Calculated properties

At the r2SCAN level, Ba2TiTaO6 (barium titanium tantalum oxide) in P4/mmm (in the Ba2ZrTaO6 lattice) shows a mean nearest-neighbour (NN) spacing of 2.225 Å and a mean Ti-site bond distance (CN = 6) of 2.103 Å.

According to r2SCAN, Ni2CuGa intermetallic in I-4m2 (in the Ni2CuAl lattice) has a mean nearest-neighbour (NN) spacing of 2.517 Å and a mean Ga-site bond distance (CN = 12) of 2.519 Å.

According to r2SCAN, Sc2HfTe4 (scandium hafnium telluride) in Cmmm ((001) plane strained biaxially by +2%, remaining dimensions unchanged) has a mean nearest-neighbour (NN) spacing of 2.938 Å, a shortest Te nearest-neighbour distance of 2.926 Å and a maximum distance from Te to its first-shell neighbors of 2.970 Å.

At the r2SCAN level, Ti2Zr2GeSi in P4mm ((001) plane strained biaxially by +2%, remaining dimensions unchanged) shows a mean nearest-neighbour (NN) spacing of 2.752 Å, a shortest Ti nearest-neighbour distance of 2.697 Å and a maximum distance from Ti to its first-shell neighbors of 2.750 Å.

At the r2SCAN level, B3N2As in P3m1 (in the B3N2P lattice) shows a mean nearest-neighbour (NN) spacing of 1.601 Å and a mean As-site bond distance (CN = 4) of 1.894 Å.

At the r2SCAN level, Al5As2Sb3 in R-3m ((11-20) plane strained biaxially by -3%, remaining dimensions unchanged) shows a mean nearest-neighbour (NN) spacing of 2.646 Å, a shortest Sb nearest-neighbour distance of 2.755 Å and a maximum distance from Sb to its first-shell neighbors of 2.840 Å.

At the r2SCAN level, Sc3SeS in P2/m (in the In3SeS lattice) shows a mean nearest-neighbour (NN) spacing of 2.731 Å and a mean Sc-site bond distance (CN = 6) of 3.067 Å.

According to HSE06, Cd3STe2 in Imm2 ((001) plane strained biaxially by -3%, remaining dimensions unchanged) has a mean nearest-neighbour (NN) spacing of 2.600 Å, a shortest Te nearest-neighbour distance of 2.768 Å and a maximum distance from Te to its first-shell neighbors of 2.783 Å.

According to r2SCAN, TaAg2In intermetallic in P4mm (in the ZrAg2In lattice) has a mean nearest-neighbour (NN) spacing of 2.931 Å and a mean Ta-site bond distance (CN = 12) of 3.052 Å.

According to r2SCAN, YRh2B2 (yttrium rhodium boride) in Fddd (in the CaRh2B2 lattice) has a mean nearest-neighbour (NN) spacing of 2.227 Å and a mean Y-site bond distance (CN = 18) of 3.163 Å.

At the HSE06 level, Zn2HgCdMg2Te6 in P2 ((001) plane strained biaxially by +2.4%, remaining dimensions unchanged) shows a mean nearest-neighbour (NN) spacing of 2.805 Å, a shortest Mg nearest-neighbour distance of 2.847 Å and a maximum distance from Mg to its first-shell neighbors of 2.906 Å.

According to HSE06, Pb4SeTe3 in P4/mmm ((110) plane strained biaxially by +3%, remaining dimensions unchanged) has a mean nearest-neighbour (NN) spacing of 3.210 Å, a shortest Pb nearest-neighbour distance of 3.192 Å and a maximum distance from Pb to its first-shell neighbors of 3.443 Å.